Computed values

Task: estimate the PBEsol result for In in P6_3/mmc (remark: doubtful).
Answer: average electron speed at the Fermi level 13.05 10⁵ m/s

Q: What does LDA give for AuSrAs in P-6m2 (+2.4% (0001) biaxial strain)?
A: The mean density of states in a window of roughly ±0.2 eV centred on EF is 0.211 states/eV per atom, the average electron speed at the Fermi level is 3.775 10⁵ m/s, the strain-induced change in total energy is 16.78 meV atom⁻¹ and the mean in-plane stress σ∥ (positive = tensile) is 4.586 GPa.

Task: estimate the r2SCAN result for AlAgTi in P6_3/mmc.
Answer: bulk modulus K 121 GPa

Q: What does PBEsol give for InHgSbSe in R3m (keeping the CdInSbSe lattice)?
A: The modulus of rigidity (Hill average) is 17.13 GPa, the Young's modulus E in the Hill approximation is 45.84 GPa, the elastic stiffness c11 is 72.55 GPa, the elastic stiffness c12 is 34.10 GPa, the elastic stiffness c13 is 32.33 GPa and the elastic stiffness c33 is 83.11 GPa.

Q: What does r2SCANh give for Zn3CdS2Te2 in R3m?
A: The theoretical minimum vertical band gap is 0.797 eV.

Task: estimate the BEEF-vdW result for zinc blende WC.
Answer: mean density of states in a window of roughly ±0.2 eV centred on EF 0.567 states/eV per atom, average electron speed at the Fermi level 4.135 10⁵ m/s and energy relative to the P4/nmm phase 270.9 meV atom⁻¹

Task: estimate the HSE06 result for SrGe3Te4 in Pm.
Answer: density 5.631 g/cm³, average nearest-neighbour interatomic distance 2.811 Å, cell parameter a 4.435 Å, unit-cell parameter b 4.292 Å, c 12.76 Å and cell angle beta (conventional cell) 97.72 deg

Task: estimate the r2SCAN result for Al3RhZn2 in R-3m (10 GPa).
Answer: mean density of states in a window of roughly ±0.2 eV centred on EF 0.253 states/eV per atom, modulus of rigidity (Hill average) 69.88 GPa, Young's modulus E in the Hill approximation 182.1 GPa, elastic stiffness c11 232.2 GPa, elastic stiffness c12 79.40 GPa and elastic stiffness c13 123.2 GPa

Q: What does r2SCAN give for Hf2TiTaO8 in C2/m?
A: The total magnetic moment per atom is 0.08 μB per atom.

Task: estimate the r2SCAN result for ZnPb4S5 in I4.
Answer: volume per atom 25.0 A^3/atom

Q: What does SCAN give for ordered Sr0.5Ca0.5O2 in C2/m (remark: doubtful)?
A: The reciprocal of the direction-averaged inverse hole effective mass is 1.439 m_e.

Task: estimate the r2SCAN result for ScRbTe2 in P6_3/mmc.
Answer: formation energy -1.48 eV per atom

Q: What does LDA give for Ga2Cu4AgLiS8 in Amm2 (15 GPa)?
A: The mean density of states in a window of roughly ±0.4 eV centred on EF is 0.509 states/eV per atom.

Q: What does optB86b-vdW give for Re2Nb2S7Te in Pm?
A: The electron effective mass m* is 1.31 m_e.

Task: estimate the PBEsol+D3(BJ) result for MgRbSb in P4/nmm.
Answer: formation energy -0.66 eV per atom

Q: What does PBEsol+D3 give for orthorhombic SiS2 ((010) biaxial strain, ε∥ = -4.5%, ε⊥ = 0) (remark: doubtful: it relaxed to a cell whose proportions differ from the given one's by over 8%)?
A: The theoretical minimum vertical band gap is 2.674 eV.

Task: estimate the r2SCAN result for Ta2FeBa3O9 in P-3m1 (-1.5% (0001) biaxial strain).
Answer: cell parameter a 5.688 Å, c 7.184 Å, density 8.033 g/cm³, average nearest-neighbour interatomic distance 2.153 Å, shortest Ta–X distance (X in the first shell) 1.933 Å and maximum distance from Ta to its first-shell neighbors 2.066 Å

Q: What does HSE06 give for Bi2MgK2Rb2 in R-3m (keeping the Rb2K2CdBi2 lattice)?
A: The theoretical bandgap is 0.71 eV.

Task: estimate the LAK result for Zn3Mg4O7 in R-3m (8 GPa).
Answer: theoretical bandgap 3.63 eV

Q: What does r2SCAN give for ZnW2C in R-3m?
A: The theoretical bandgap is 0.00 eV.

Q: What does HSE06@PBE give for Al5GaAs6 in Pmm2?
A: The theoretical minimum vertical band gap is 2.068 eV.

Task: estimate the SevenNet-0 (machine-learned potential) result for Co2NbMoSi4 in P-4m2 (remark: without LO-TO splitting).
Answer: highest phonon wavenumber at q = 0 (without LO–TO splitting) 375 cm-1

Q: What does TM give for Sc3Sb2Te in P6_3/mmc?
A: The mean density of states in a window of roughly ±0.4 eV centred on EF is 0.415 states/eV per atom.

Task: estimate the r2SCAN result for Y8AsP3Sb4 in I4/mmm.
Answer: mean density of states in a window of roughly ±0.4 eV centred on EF 0.100 states/eV per atom